Calculated properties

Q: What does r2SCAN give for Pt₂AuZn (#123)?
A: The net magnetization is 0.00 μ_B/atom.